DFT results

When ordered Ta$_{0.5}$Nb$_{0.5}$C in Cm, no. 8 is calculated with DFT-PBEsol, the formation enthalpy is -0.66 eV atom⁻¹. When SrAgSn in P-62m is calculated with DFT-PBEsol, the formation enthalpy is -0.48 eV atom⁻¹. We ran PBEsol+D3 on ordered RbMg$_{0.5}$Cd$_{0.5}$F$_{3}$ in Fm-3m, no. 225 and found that its formation enthalpy is -2.92 eV atom⁻¹. We ran DFT-PBEsol on TlVS$_{2}$O$_{8}$ in C2/m, no. 12 and found that its formation enthalpy is -1.63 eV atom⁻¹. When AgCdGaTe$_{3}$ in Cm, no. 8 (ordered, space group Cm, 57% unlike pairs) is calculated with hybrid DFT (HSE06), the formation enthalpy is -0.44 eV atom⁻¹. When MoFeIr2 in P4/mmm is calculated with DFT (LDA), the formation enthalpy is -0.25 eV atom⁻¹. When Ag3VS3Te in R3m is calculated with DFT (r2SCAN), the formation enthalpy is -0.42 eV atom⁻¹. When Rh5Fe in P4/mmm is calculated with AM05 (remark: doubtful: it includes the strain energy of another functional's geometry), the formation enthalpy is 0.01 eV atom⁻¹. When VMnFeGa in F-43m, no. 216 is calculated with MS-B86bl (remark: doubtful: it includes the strain energy of another functional's geometry), the formation enthalpy is -0.28 eV atom⁻¹. When Ti3VPt2Si3 in P3m1 is calculated with rMS-RPBEl (remark: doubtful: it includes the strain energy of another functional's geometry), the formation enthalpy is -0.20 eV atom⁻¹. We ran WC on Li$_{2}$ZnSiS$_{2}$Te$_{2}$ in C2, no. 5 (remark: doubtful: it includes the strain energy of another functional's geometry) and found that its formation enthalpy is -0.72 eV atom⁻¹. When AlIn$_{3}$N$_{3}$As in Pm, no. 6 is calculated with DFT (LDA) (remark: doubtful: it includes the strain energy of another functional's geometry), the formation enthalpy is -0.28 eV atom⁻¹. When LaO$_{2}$ in Fm-3m, no. 225 is calculated with DFT-PBEsol (remark: doubtful: a missing or small moment may come from starting with too little spin, or none), the formation enthalpy is -2.72 eV atom⁻¹. We ran MS1 on Ti$_{4}$MoCu$_{3}$ in P4/mmm, no. 123 (remark: doubtful: it includes the strain energy of another functional's geometry) and found that its formation enthalpy is -0.14 eV atom⁻¹. We ran hybrid DFT (HSE06) on BaCu$_{2}$Se$_{4}$ in I4$_{1}$/a, no. 88 (remark: doubtful: it includes the strain energy of another functional's geometry) and found that its formation enthalpy is -0.66 eV atom⁻¹. We ran AM05 on Ag$_{2}$Au$_{3}$In in C2, no. 5 (remark: doubtful: it includes the strain energy of another functional's geometry) and found that its formation enthalpy is -0.12 eV atom⁻¹. When Ir$_{3}$AgCu$_{4}$ in Pmm2, no. 25 is calculated with hybrid DFT (HSE06) (remark: doubtful: it includes the strain energy of another functional's geometry), the formation enthalpy is 0.20 eV atom⁻¹. We ran DFT (r2SCAN) on Cr$_{3}$Mo$_{3}$Sn$_{2}$ in R-3, no. 148 and found that its formation enthalpy is 0.30 eV atom⁻¹. When C18H14O2S2 in P-1 is calculated with r²SCAN+rVV10, the formation enthalpy is -0.07 eV atom⁻¹. We ran rev-vdW-DF2 on Bi$_{2}$S$_{2}$Te in R3m, no. 160 and found that its formation enthalpy is -0.40 eV atom⁻¹. When Sc2NbB6 in P6/mmm is calculated with hybrid DFT (HSE06) (remark: doubtful: it includes the strain energy of another functional's geometry), the formation enthalpy is -0.98 eV atom⁻¹. We ran WC on LiSrHfNbO6 in F-43m and found that its formation enthalpy is -3.13 eV atom⁻¹. We ran r²SCAN+D3(BJ) on TlSiTe3 in C2/m and found that its formation enthalpy is -0.10 eV atom⁻¹. We ran DFT (r2SCAN) on HfTiVN$_{4}$ in Cmc2$_{1}$, no. 36 and found that its formation enthalpy is -1.53 eV atom⁻¹. When Pd7Li3 in C2/m is calculated with DFT-PBEsol, the formation enthalpy is -0.25 eV atom⁻¹. We ran rev-vdW-DF2 on Nb$_{2}$WReS$_{8}$ in Amm2, no. 38 (remark: doubtful: it includes the strain energy of another functional's geometry) and found that its formation enthalpy is -1.10 eV atom⁻¹. We ran SevenNet-0 (machine-learned potential) on TiWInC in P63mc and found that its formation enthalpy is -0.42 eV atom⁻¹. When stannite Cu2ZnGeS4 in I-42m is calculated with PET-OMat-S (machine-learned potential), the formation enthalpy is -0.46 eV atom⁻¹. We ran DFT-PBEsol on CrTi5MoN7 in R3m and found that its formation enthalpy is -1.49 eV atom⁻¹. When La$_{2}$ZrSn$_{2}$ in Immm, no. 71 is calculated with DFT (r2SCAN), the formation enthalpy is -0.67 eV atom⁻¹. When Mg2Cd2ZnS5 in P1 (P1 order with 50% unlike pairs) is calculated with DFT (r2SCAN), the formation enthalpy is -1.17 eV atom⁻¹. We ran optB88-vdW on BaPbPCl in R3m, no. 160 and found that its formation enthalpy is -1.45 eV atom⁻¹.